{"formula": "Ga2BN3", "sg": "Imm2", "case": "at 7.5 GPa", "xc": "r²SCAN", "V/N [Å^3/atom]": 9.1}
{"formula": "AlIn4As2Sb3", "sg": "Imm2", "xc": "GGA-PBEsol", "Debye temperature from elastic constants [K]": 221.9}
{"formula": "MnAuF6", "sg": "R-3", "xc": "HSE", "maximum local spin moment [μ_B]": 2.945}
{"formula": "GaLiK2F6", "sg": "Fm-3m", "case": "at 2.5 GPa", "xc": "GGA-PBEsol", "electron effective mass [m₀]": 0.67}
{"formula": "HfCdF6", "sg": "P-3", "xc": "GGA-PBEsol", "V/N [Å^3/atom]": 16.0}
{"formula": "scandium(III) sulfide (Sc2S3)", "sg": "Fddd", "case": "+1.6% [001] uniaxial strain", "xc": "GGA-PBEsol", "hole conductivity effective mass (directional harmonic mean) [m₀]": 0.465, "strain energy Es [meV atom⁻¹]": 1.727, "uniaxial normal stress (compression negative) [GPa]": 1.675}
{"formula": "BiMn2Na3O6", "sg": "C2", "case": "+2.25% equibiaxial strain in (001)", "xc": "MACE-MPA-0 (machine-learned potential)", "V/N [Å^3/atom]": 13.4}
{"formula": "Pb3Sr", "sg": "Pm-3m", "xc": "r²SCAN", "D_calc [g/cm³]": 9.382, "mean nearest-neighbour (NN) spacing [Å]": 3.540, "unit-cell edge length a [Å]": 5.007, "average distance from the Sr site to its 12 nearest neighbors [Å]": 3.540}
{"formula": "Cd3S2Te", "sg": "Cm", "case": "P1 atomic arrangement", "xc": "LDA", "remark": "doubtful: it includes the strain energy of another functional's geometry", "ΔEf [eV per atom]": -0.52}
{"formula": "TaTiO4", "sg": "I-4m2", "xc": "SCAN", "mean density of states in a window of roughly ±0.2 eV centred on EF [states/eV per atom]": 0.340, "spin polarization near the Fermi level [%]": 80.49, "maximum local spin moment [μ_B]": 0.667}
{"formula": "LaNaSeSO8", "sg": "P3m1", "xc": "SevenNet-l3i5 (machine-learned potential)", "remark": "without LO-TO splitting", "highest-frequency Γ mode without LO–TO splitting [cm⁻¹]": 1041}
{"formula": "Ga3In3PAs5", "sg": "R3", "case": "+1% [0001] uniaxial strain", "xc": "AM05", "calculated energy band gap [eV]": 0.00}
{"formula": "Rb2SeI6", "sg": "Fm-3m", "xc": "PET-MAD-S 1.6 (machine-learned potential)", "longitudinal wave speed cL in a polycrystal [km/s]": 2.069, "isotropic aggregate VS [km/s]": 1.153, "Debye temperature from elastic constants [K]": 110.1}
{"formula": "Zn2Ba2PAsO", "sg": "Cm", "xc": "sX-LDA", "calculated smallest direct gap [eV]": 1.276}
{"formula": "NaTbSe2", "sg": "R-3m", "xc": "WC", "net magnetization [Bohr magnetons per atom]": 1.50}
{"formula": "Al6NiTi", "sg": "C2", "case": "-1.6% [100] uniaxial strain", "xc": "GGA-PBEsol", "mean density of states in a window of roughly ±0.4 eV centred on EF [states/eV per atom]": 0.407, "strain energy Es [meV atom⁻¹]": 1.903, "uniaxial normal stress (compression negative) [GPa]": -2.688}
{"formula": "CdSn2S3", "sg": "Cmmm", "case": "Amm2 atomic arrangement", "xc": "r²SCAN+D3(BJ)", "ΔEf [eV per atom]": -0.56}
{"formula": "laitakarite (Bi4Se3)", "case": "-1.2% [11-20] uniaxial strain", "xc": "r²SCAN+D3(BJ)", "strain energy Es [meV atom⁻¹]": 0.777, "uniaxial normal stress (compression negative) [GPa]": -0.639}
{"formula": "Zr6O3N", "sg": "R32", "case": "50% unlike-species pairs, R32 ordering", "xc": "SevenNet-l3i5 (machine-learned potential)", "isotropic aggregate VS [km/s]": 3.013, "Debye temperature from elastic constants [K]": 414.2}
{"formula": "IrAsTe", "sg": "Pca21", "case": "-0.75% [010] uniaxial strain", "xc": "HSE", "maximum first-shell bond length around tellurium [Å]": 2.639, "average transverse strain [%]": 0.128}
{"formula": "Zn4Cu2La3", "sg": "C2/m", "case": "[100], [010] shear strain component = +2.4%", "xc": "r²SCAN", "mean nearest-neighbour (NN) spacing [Å]": 2.773, "minimum first-shell coordination distance d_min of La [Å]": 3.130, "maximum first-shell bond length around lanthanum [Å]": 3.720}
{"formula": "PbZr2SrBa2O9", "sg": "P-3m1", "xc": "SevenNet-0 (machine-learned potential)", "ΔEf [eV per atom]": -2.74}
{"formula": "CaAgTe2", "sg": "P4/mmm", "xc": "SG4", "R at 589 nm [%]": 22.71, "index of refraction at 589 nm": 2.289, "589 nm extinction coefficient": 1.014, "index of refraction at 193 nm": 1.514, "193 nm extinction coefficient": 2.031}
{"formula": "SnCuLa3Se7", "sg": "P63", "case": "+1% equibiaxial strain in (0001)", "xc": "GGA-PBEsol", "strain energy Es [meV atom⁻¹]": 1.351, "average in-plane normal stress (+ tensile, − compressive) [GPa]": 0.883}